Formula & Symmetry & Case & Functional & Remark & Result \\
\hline
CrO6OsTl & P312 & neutral Tl_i, 27 atoms/cell & LDA & doubtful: the moment doesn't fit the electron count, so bands are partly filled on this k-mesh & total spin moment ms of the cell 7.182 μ_B; maximum local spin moment 1.908 μ_B \\
MnO6RaTe & P312 & neutral Mn_i, 27 atoms/cell & HLE16 & - & total spin moment ms of the cell 16 μ_B; maximum local spin moment 4.575 μ_B \\
Fe3O4 & Amm2 & Bi_Fe (site 1 of 2), 1/18 substitution & HSE03 & - & total spin moment ms of the cell 5 μ_B; maximum local spin moment 4.097 μ_B \\
CoNi2Sn4 & R-3m & Mn_Ni, 1/8 substitution & SOGGA & doubtful & total spin moment ms of the cell 2.514 μ_B \\